Calculated properties

Ti<sub>4</sub>SnS<sub>10</sub> (C2/m) | DFT-LDA (remark: doubtful: the gap is so narrow that the bands may be crossed or inverted) | computed E<sub>g</sub>: 0.1 eV
BeHg<sub>4</sub>Te<sub>5</sub> (I-4), +2.4% (001) biaxial strain, out-of-plane dimension fixed | HSEsol | computed E<sub>g</sub>: 0.4 eV
Ba<sub>2</sub>Pd<sub>4</sub>Zn<sub>3</sub>Ga (P-4m2) | DFT (PBEsol) | computed E<sub>g</sub>: 0.0 eV
K2TeBr4I2 (C2/m), -3% biaxial strain in the (010) plane, other dimensions held | HSE06 hybrid DFT | computed E<sub>g</sub>: 2.4 eV
Ta<sub>5</sub>Sn (Cmmm) | r2SCAN meta-GGA | computed E<sub>g</sub>: 0.0 eV
Ti3WSe3Te5 (P3m1) | TM | computed E<sub>g</sub>: 0.0 eV
SnSi<sub>6</sub>C<sub>2</sub>Ge<sub>5</sub> (R3m), under 4.5 GPa pressure | DFT (PBEsol) | computed E<sub>g</sub>: 0.0 eV
Ca2Ta2O7 (Fd-3m), +2% biaxial strain in the (001) plane | HSE06 hybrid DFT | computed E<sub>g</sub>: 3.7 eV
Ti<sub>3</sub>Ga<sub>3</sub>Al<sub>2</sub> (Pmmm) | HSE06 hybrid DFT | computed E<sub>g</sub>: 0.0 eV
Ge<sub>2</sub>N<sub>2</sub>O (Imm2) | PBEsol+D3(BJ) | computed E<sub>g</sub>: 2.7 eV
Sb<sub>2</sub>STe<sub>2</sub> (Cm) | HSE06@PBE | computed E<sub>g</sub>: 0.8 eV
Mo<sub>2</sub>SnS<sub>6</sub> (P3m1) | rev-vdW-DF2 | computed E<sub>g</sub>: 0.0 eV
Cs<sub>2</sub>SnCl<sub>2</sub>At<sub>2</sub> (I4/mmm) | HSE06 hybrid DFT | computed E<sub>g</sub>: 2.1 eV
K<sub>3</sub>SeF (Pm-3m) | HSE06@PBE | computed E<sub>g</sub>: 3.2 eV
Pb<sub>2</sub>SSe, two-dimensional (2D) nanosheet, in-plane ε<sub>xx</sub> = ε<sub>yy</sub> = +0.8% | HSEsol | computed E<sub>g</sub>: 1.9 eV
CrMn<sub>3</sub>Te<sub>8</sub> (R-3m) | rev-vdW-DF2+SOC | computed E<sub>g</sub>: 0.0 eV
ZrRuIr2 (P4/mmm) | HSE06 hybrid DFT | computed E<sub>g</sub>: 0.0 eV
TlHgNO<sub>3</sub>Cl<sub>2</sub> (P6<sub>3</sub>/mmc) | HSE06 hybrid DFT | computed E<sub>g</sub>: 4.6 eV
SnHgZn<sub>2</sub>S<sub>4</sub> (I-42m), (001)-plane biaxial strain: -3% | HSE06 hybrid DFT | computed E<sub>g</sub>: 1.8 eV
Sn5SSe5Te4 (P3m1), +1% biaxial strain in the (0001) plane | DFT-LDA | computed E<sub>g</sub>: 0.0 eV
K<sub>2</sub>Ag<sub>2</sub>CuPdS<sub>4</sub> (Cm), in the unit cell of K<sub>2</sub>Na<sub>2</sub>CuPdS<sub>4</sub> | optB88-vdW | computed E<sub>g</sub>: 0.0 eV
Ga6BN2As5 (Cm) | WC (remark: doubtful: the gap is so narrow that the bands may be crossed or inverted) | computed E<sub>g</sub>: 0.1 eV
yttrium(III) chloride (Pmmn) | HSE06+D3 | computed E<sub>g</sub>: 5.0 eV
YZnPb (P6<sub>3</sub>/mmc), (11-20)-plane biaxial strain: -1.5% | HSE06 hybrid DFT | computed E<sub>g</sub>: 0.0 eV
Pb3Nb2TiO9 (P-3m1) | PBEsol+DMFT | computed E<sub>g</sub>: 0.0 eV
Mg<sub>3</sub>Hg<sub>4</sub>Se<sub>2</sub>Te<sub>5</sub> (R3m), [0001] axis strained uniaxially by +0.8% | r2SCAN meta-GGA | computed E<sub>g</sub>: 0.2 eV
Nb<sub>3</sub>Au<sub>2</sub> (I4/mmm) | DFT-LDA | computed E<sub>g</sub>: 0.0 eV
Ti<sub>3</sub>TaC<sub>3</sub> (Cmcm), (010)-plane biaxial strain: -1.6% | r2SCAN+SOC | computed E<sub>g</sub>: 0.0 eV
Cd<sub>4</sub>ZnSe<sub>5</sub> (I-4), (001)-plane biaxial strain: -1.2% | HSE06 hybrid DFT | computed E<sub>g</sub>: 1.6 eV
disodium oxide (P-3m1) | r2SCAN+rVV10 | computed E<sub>g</sub>: 0.8 eV
InGa<sub>4</sub>PSb<sub>4</sub> (I-4), in the unit cell of InAl<sub>4</sub>PSb<sub>4</sub> | HSE06 hybrid DFT | computed E<sub>g</sub>: 0.8 eV
Ti<sub>2</sub>Cu<sub>3</sub> (P4/nmm), [100], [001] shear strain component = +2.25% | PBEsol+DMFT | computed E<sub>g</sub>: 0.0 eV